Simulation summary

[r2SCAN+rVV10] Ag(100) (Fm-3m) on Ca2AsI(10-14) (R-3m), fit 3 (remark: this method failed a lab check: work of separation): ideal work of separation (W_sep) = 0.928 J m⁻²
[r2SCAN+rVV10] BaSe3(001) (P-42_1m) on MgS(100) (Fm-3m): ideal work of separation (W_sep) = 0.258 J m⁻², shortest film–substrate distance = 2.91 Å, interface dipole = -0.298 eV
[r2SCAN+rVV10] Fm-3m RbBr(110) on P42/mnm SnO2(110), fit 2: ideal work of separation (W_sep) = 0.764 J m⁻², shortest film–substrate distance = 2.53 Å, interface dipole = -2.75 eV
[r2SCAN+rVV10] CaO2(001) (I4/mmm) on AgI(100) (F-43m): ideal work of separation (W_sep) = 0.309 J m⁻², shortest film–substrate distance = 2.85 Å, interface dipole = -0.258 eV
[r2SCAN+rVV10] P-1 HfZrO4(001) [baddeleyite (001)] on P42/mnm RuIn3(001), fit 3: ideal work of separation (W_sep) = 0.706 J m⁻², shortest film–substrate distance = 2.27 Å, interface dipole = 0.109 eV
[r2SCAN+rVV10] Fm-3m Al(100) on P-6m2 NbN(10-12), fit 3: ideal work of separation (W_sep) = 3.28 J m⁻², shortest film–substrate distance = 2.03 Å, CPD = 0.299 eV
[r2SCAN+rVV10] LiGa(100) (Fd-3m) on Ag2SO4(001) (Fddd) (remark: this method failed a lab check: work of separation): ideal work of separation (W_sep) = 2.17 J m⁻²
[r2SCAN+rVV10] ScPtSb(100) (F-43m) on Ca4Sb2O(001) (I4/mmm): ideal work of separation (W_sep) = 1.53 J m⁻², shortest film–substrate distance = 3.00 Å, interface dipole = 1.42 eV
[r2SCAN+rVV10] K3OI(100) (Pm-3m) on SrTiO3(100) (Pm-3m): ideal work of separation (W_sep) = 2.58 J m⁻², shortest film–substrate distance = 1.80 Å, interface dipole = -3.18 eV
[r2SCAN+rVV10] Si(111) (Fd-3m) on MoS2(0001) (R3m), fit 2: ideal work of separation (W_sep) = 0.381 J m⁻², shortest film–substrate distance = 2.46 Å, interface dipole = -0.590 eV
[r2SCAN+rVV10] Pm-3m CsPbBr3(110) on P63/mmc WS2(0001): ideal work of separation (W_sep) = 0.176 J m⁻², shortest film–substrate distance = 3.28 Å, interface dipole = 0.234 eV
[r2SCAN+rVV10] Co2Al9(001) (P2_1/c) on SiC(110) (F-43m), fit 4 (remark: this method failed a lab check: work of separation): ideal work of separation (W_sep) = 3.22 J m⁻²